Calculated properties

Formula & Symmetry & System & Theory & Remark & Result \\
\hline
monoclinic Ga2O3 & - & rhodium substitutional on gallium (Rh_Ga), charge +1, spin 1/2, on the Ga site with 6 O at a mean 2.00 Å, about Cs symmetry, nucleus: O with 3 Ga at 1.90 to 2.13 Å and 1 Rh at 1.98 Å, 1.98 Å from the atom with the most spin & r2SCAN on HSE06 geometries & the sign means little, as η is near 1 & quadrupolar coupling constant χ of oxygen-17 3.43 MHz \\
Mn_Cu substitutional defect at the coincidence interface of θ-CuAl2(001) terminated by Al and two graphene layers & - & most stable site, one solute atom per 1.08 nm², matched at 3:20 surface cells, rotated by 15°, graphene strained by 3.5% and -0.4% & r2SCAN+rVV10 & an idealized interface, with no sites tried inside the graphene & shortest Mn–Al interatomic distance involving the solute 2.49 Å; shortest Mn–Cu interatomic distance involving the solute 2.50 Å; QTAIM charge of the Mn solute -2.04 e; atomic magnetic moment of the Mn solute, Hirshfeld partitioning 2.74 Bohr magnetons; Voronoi atomic volume of segregated Mn 14.0 Å^3 \\
single Co adatom on the Cu(111) surface whose outermost layer is one-quarter Ta & - & - & RPBE & not checked against measurements; a lower route may have been missed; the adatom is metastable, as it's lower once it enters or rearranges the surface; it may sink or react before it hops; functionals disagree on its spin; the added element's arrangement is assumed & lowest-barrier direction's hop activation energy 0.529 eV; Ea (exchange mechanism, adatom with surface atom) 0.371 eV \\
rhombohedral BaTiO3 & - & molybdenum substitutional on barium (Mo_Ba) & r2SCAN with HSE06 band edges & less sure for a partly filled d or f shell; a charge may not be stable; the host's gap is unsure & (4+/3+) thermodynamic transition level above the valence band edge 2.06 eV; (4+/3+) thermodynamic transition level below the conduction band edge 1.90 eV; (3+/2+) thermodynamic transition level above the valence band edge 2.21 eV; (3+/2+) thermodynamic transition level below the conduction band edge 1.75 eV \\
monoclinic HfO2 & P21/c & vacancy of O next to interstitial H, on the O site with 3 Hf neighbours at a mean 2.08 Å, net spin 0 μB at charge +1 and 1 μB at charge 0 & HSE06 & one charge is never the lowest (negative U); from an extrapolated curve; such barriers missed their lab check, and real ones can be far lower & classical electron-capture energy barrier from the crossing of the configuration-coordinate curves, initial charge +1 0.04 eV; electron capture barrier from Marcus theory (initial charge state +1) 0.05 eV \\
am-In2O3 & - & In atom (bonded to 5 O; 3.76 Å from the defect) at an O vacancy (charge +2; the missing O was bonded to 4 In; nearest metals In at 2.4 Å, In at 2.4 Å, In at 2.4 Å, In at 2.5 Å and In at 3.1 Å) & LAK on r2SCAN geometries & such values missed their lab check, which had only other elements; a learned potential made the glass & QCC C_Q for In-115 262 MHz \\
In-Ga-O in the amorphous phase (In:Ga at. ratio 1:5) & - & Ga atom (neighbours O at 1.78, 1.83 and 1.90 Å; nearest metal Ga at 3.19 Å; 1.88 Å from the defect) at an O vacancy (charge +1; the missing O was bonded to 3 Ga; nearest metals Ga at 1.9 Å, Ga at 2.0 Å, Ga at 2.4 Å, Ga at 2.9 Å and In at 3.7 Å) & HSE06 on r2SCAN geometries & a learned potential made the glass; this form is never the stable one in HSE06 & local s spin magnetization inside the PAW sphere 0.033 electrons; np↑ − np↓ within the atomic PAW sphere 0.054 electrons; d component of the site-projected spin magnetisation (PAW sphere) 0.014 electrons \\
dimerized Si0.5Ge0.5(100) (2×1) with one H adsorbed on every dimer atom & - & recoil ejection of Ge from the surface, kick along the outward normal to the Ge atom, which has 3 Ge-Ge and 1 Ge-Si bonds to the surface and lies 2.66 Å below the highest atom, 1.22 nm² cell at 0 K & PBEsol on r2SCAN geometries & not checked against measurements & rigid dissociation energy for loss of neutral Ge (no atoms relaxed) 7.90 eV \\
reactant complex of the gas-phase protolysis Nb((CH3)3CN)(N(CH3)2)3 + (CH3)2NNH2 → Nb(CH3N(CH3)NH)((CH3)3CN)(N(CH3)2)2 + HN(CH3)2 & - & singlet & ωB97X-D3(BJ) & - & H–N distance (bond formed in the reaction) 2.30 Å; Mayer bond order for the hydrogen–nitrogen bond established in the course of the reaction 0.00 \\
InGaZnO4 & P2/m, no. 10 & gallium–lithium defect pair (Ga_Zn–Li_Zn), Ga and Zn ordered in rows, charge +1, spin 1/2, about C1 symmetry, nucleus: Ga with 5 O at 1.87 to 2.12 Å, 1.92 Å from the atom with the most spin & DD-PBE0 on HSE06 geometries & the sign means little, as η is near 1 & CQ(⁶⁹Ga) 13.4 MHz \\
gaseous NI & - & name: nitrogen monoiodide & binary-encounter-Bethe (BEB) theory on G0W0 levels//ωB97X-D3(BJ) & not checked against measurements & electron-impact TICS at 100 eV 6.37 Å²; electron-impact TICS at 200 eV 4.86 Å²; electron-impact TICS at 500 eV 2.77 Å²; electron-impact TICS at 1000 eV 1.65 Å² \\
sinoite (Si2N2O) & - & aluminum–fluorine defect pair (Al_Si–F_O), charge 0, C1 symmetry, atom: the defect's Al, with 3 N and 1 F as neighbours & r2SCAN & - & on-site force constant along the stiffest axis (all other atoms fixed) 33.9 eV/Å²; on-site force constant along the intermediate principal axis (all other atoms fixed) 31.2 eV/Å²; on-site force constant along the softest direction (all other atoms fixed) 15.9 eV/Å² \\
TiN(100) with one Ti at 4.2 Å depth replaced by Ni & - & - & RPBE on rescaled rev-vdW-DF2 geometries & the same calculation in rev-vdW-DF2 missed its lab check on pure metals & energy of substituting an atom from ferromagnetic solid nickel for titanium, with the removed atom going to solid titanium 4.17 eV \\
alpha-cristobalite SiO2 (101) surface bearing 4.9 F per square nanometre & - & ligand transfer F* + B(CH3)3 → CH3* + BF(CH3)2, which hands CH3 to a top Si atom (originally bonded to 3 O and 1 F), 1.63 nm² cell & RPBE//r2SCAN+rVV10 & not checked against measurements & adsorption energy E_ads prior to reaction, with negative values for exothermic adsorption 0.24 eV; energy of reaction between the separated reactants and the separated products -0.22 eV; ΔE_rxn (separated reactants → adsorbed products, before desorption) -0.07 eV; energy to desorb the gaseous product -0.15 eV \\
a single Si adatom on 4H-SiC(0001), with one H on each top Si atom & - & - & PBEsol & not checked against measurements; the adatom is metastable, as it's lower once it enters or rearranges the surface; it has partly or wholly broken a bond of the surface & energy change on adsorbing an isolated atom on the surface (negative if bound) -2.103 eV \\
electron-attachment-induced fragmentation of vapor-phase SiH(NiPr2) into Si(NiPr2)⁻ and neutral H & - & - & CCSD(T)//ωB97X-D3(BJ) & not checked against measurements; a ground state's spin is unsure & Eth (thermochemical, 0 K) 3.09 eV \\
the gas-phase ligand exchange Rh(C2H4)2(acac) + AlCl3 → Rh(C2H4)2Cl + Al(acac)Cl2 & - & acac: acetylacetonate & ωB97M-V//ωB97X-D3(BJ) & not checked against measurements & singlet TS enthalpy at 298 K with respect to the isolated reactants (step 1 of 2) -36.6 kJ mol⁻¹ \\
missing nitrogen atom with 2 added hydrogen atoms near the GaN(0001)/Al2SiO5 interface & - & 1.5 Å into the GaN from interface 1, the Ga face, (0001), of GaN against Al2SiO5 & HSE06 & one site in one model; its depth differs with its charge; this method missed its lab check & energy of the +1/-1 transition level relative to the valence-band edge of GaN 3.11 eV \\
reaction Al(hfac)I2* → Al(hfac)I* + I* on Al/Cu-terminated θ-CuAl2(101) & - & hfac: hexafluoroacetylacetonate & harmonic transition-state theory on optB88-vdW//rev-vdW-DF2 & the same calculation in rev-vdW-DF2 missed its lab check on barriers & decadic logarithm of the forward rate coefficient in s⁻¹ at 200 °C 11.0; decadic logarithm of the forward rate coefficient in s⁻¹ at 300 °C 11.2; decadic logarithm of the forward rate coefficient in s⁻¹ at 400 °C 11.4; log₁₀(k_−1/s⁻¹), reverse step, per site with θ = 1 for each reacting adsorbate, T = 300 °C 5.1; log10 of the reactive sticking coefficient at 300 °C 0.0 \\
tetragonal GeO2 & - & mercury substitutional on germanium (Hg_Ge), charge -1, spin 1/2, about D2h symmetry, nucleus: Hg with 6 O at 2.09 to 2.15 Å, part of the defect and with the most spin & r2SCAN on HSE06 geometries & - & Voronoi spin population of the atom 0.297 electrons \\
LaNiO3(001)/Pca2_1-ZrO2(001)/LaNiO3(001) heterostructure in short circuit with LaO electrode termination at both interfaces & - & 8 cation planes thick, cubic perovskite LaNiO3 strained to fit the film, abrupt single-domain model, polarization counted from cubic fluorite & r2SCAN+rVV10 & the same calculation in HSE06 missed its lab check; the electrode is strained by up to 5.7%; an electrode reconstructed & n-type SBH (polarization away from the interface) 2.71 eV; φBn at the interface where P points from the film into the electrode 2.34 eV; Schottky barrier for holes ΦBp (P away from the contact) 1.66 eV; Schottky barrier for holes ΦBp (P toward the contact) 2.03 eV \\
reaction ScSi(s) + SiHCl3(g) → ScCl3(s) + 2 Si(s) + 1/2 H2(g) & - & - & r2SCAN+rVV10//rev-vdW-DF2 & not checked against measurements & ΔE_rxn (electronic) -3.02 eV; reaction free energy at 200 °C with each gas at 1 bar -2.43 eV; reaction free energy at 300 °C with each gas at 1 bar -2.31 eV; reaction free energy at 400 °C with each gas at 1 bar -2.20 eV \\
(CH3)2NNH2(ads) on O-precovered Mo(110) with an O areal density of 10.7 × 10^14 cm⁻² & - & 1.12 nm² cell & RPBE//rev-vdW-DF2 & the same calculation in rev-vdW-DF2 missed its lab check on clean surfaces; the layer rearranges into a higher form than its reference, and a lower one may exist; the layer has a lower arrangement that the search missed & chemisorption or physisorption energy (negative if bound) -0.57 eV; adsorption energy difference from the bare surface (positive if weaker) 0.04 eV \\
H-decorated O vacancy near the interface of amorphous HfO2 on amorphous Al2O3 & - & 0.1 Å into the amorphous Al2O3 from interface 1 & HSE06 & one site in one model; a lower structure may be missing; the passivant doesn't stay bonded at the defect; its depth differs with its charge; not checked against measurements & ΔE of the passivation reaction with H2 molecules as reference, EF = midgap of a-HfO2 (ΔE < 0 exothermic) -0.56 eV \\
GaSb & F-43m, no. 216 & under a constant hydrostatic pressure of 4 GPa, in tension along [111], other stresses relaxed, stress and strain counted from the hydrostatic state & r2SCAN & - & σ_true at 1% tensile strain 1.19 GPa; σ_true at 2.5% tensile strain 2.84 GPa; σ_true at 5% tensile strain 5.60 GPa; σ_true at 7.5% tensile strain 8.12 GPa; σ_true at 10% tensile strain 10.3 GPa; σ_true at 12.5% tensile strain 12.1 GPa \\
the reaction Ru(dmbd)(CO)3* → Ru(dmbd)(CO)2* + CO* on Ru(10-15) precovered with 5.9 CO per nm² & - & 1.69 nm² cell, dmbd: 2,3-dimethylbutadiene & harmonic transition-state theory on rev-vdW-DF2 & this method missed its lab check on clean surfaces' barriers; no saddle, and the path may rise further; may be too fast, as any rise to the separated fragments isn't counted & decadic logarithm of the forward rate coefficient in s⁻¹ at 200 °C 9.5; decadic logarithm of the forward rate coefficient in s⁻¹ at 300 °C 10.0; decadic logarithm of the forward rate coefficient in s⁻¹ at 400 °C 10.4 \\
gas-phase silylation reaction Sn(CH3)4 + Si2H6 → Sn(SiH3)(CH3)3 + SiH3CH3 & - & - & transition-state theory with Eckart tunneling on PW6B95-D3(BJ)//ωB97X-D3(BJ) & not checked against measurements & log10 k at 100 °C (high-pressure limit, k in cm³ molecule⁻¹ s⁻¹) -51.1; log10 k at 200 °C (high-pressure limit, k in cm³ molecule⁻¹ s⁻¹) -43.4; log10 k at 300 °C (high-pressure limit, k in cm³ molecule⁻¹ s⁻¹) -38.4; log10 k at 400 °C (high-pressure limit, k in cm³ molecule⁻¹ s⁻¹) -34.8 \\
amorphous mixed oxide of indium, gallium and zinc in the atomic proportions 3:1:1 & - & O atom (bonded to 1 In and 2 Ga; to 2 In and 2 Ga without the defect; 3.61 Å from the defect) at an O vacancy (charge +2; the missing O was bonded to 2 In and 2 Zn; nearest metals Zn at 2.2 Å, In at 2.5 Å, Zn at 2.6 Å, In at 2.7 Å and Zn at 3.6 Å) & r2SCAN & such values missed their lab check; a learned potential made the glass & ¹⁷O quadrupolar coupling constant C_Q 4.88 MHz; η (EFG) 0.24 \\
the reaction Si2Cl6* → SiCl2SiCl3* + Cl* on Si-terminated tetragonal MoSi2(112) precovered with 1.8 C6H6 per nm² & - & 1.65 nm² cell & RPBE//rev-vdW-DF2 & - & Ea,app (from the gas-phase reactant) 1.23 eV \\
amorphous GeSe & - & reaction Ge-Se + NH3 → Ge-NH2 + H-Se of one molecule with one Ge-Se bond, at one 2.51 Å bond picked for a low product, with the attacked Ge bonded to 3 Se, and the leaving Se to 2 Ge at an angle of 101° to the bond & transition-state theory on r2SCAN+rVV10 & not checked against measurements; a learned potential made the glass; the attacked bond doesn't fully break; no tunnelling or back reaction & common logarithm of the preexponential factor A in s⁻¹ (T = 25 °C, zero-point contribution included) 15.6; log10 of the rate constant in s⁻¹ from the pre-reaction complex at 400 °C 4.7; log10 of the rate in s⁻¹, normalized per bond, at the equilibrium gas loading for 1 bar and 400 °C -5.1; common logarithm of the preexponential factor A in s⁻¹ (T = 400 °C, zero-point contribution included) 14.1; log10 of the rate constant in s⁻¹ from the pre-reaction complex at 900 °C 8.3; log10 of the rate in s⁻¹, normalized per bond, at the equilibrium gas loading for 1 bar and 900 °C -0.6 \\
Ta4N5 & I4/m, no. 87 & Sc impurity, rich limits set by the pure elements or spontaneous vacancies, ignoring other compounds & optB86b-vdW on r2SCAN geometries & not checked against measurements; this route is in doubt & equilibrium activation energy for diffusion by the interstitial mechanism, relative to its most stable site (Ta-rich limit) 5.37 eV; equilibrium activation energy for diffusion by the interstitial mechanism, relative to its most stable site (N-rich limit) 7.83 eV \\
phosphorus vacancy near the heterointerface of pseudomorphic In0.5Ga0.5P grown on GaAs(001) & - & 0.7 Å into the In0.5Ga0.5P from interface 1, at a site bonded to 3 Ga + 1 In, Fermi level at the VBM of GaAs, against black P & r2SCAN & one site in one model; not converged with the cell's size; not checked against measurements & formation energy (q = -1) 3.54 eV; formation energy (q = -2) 4.53 eV \\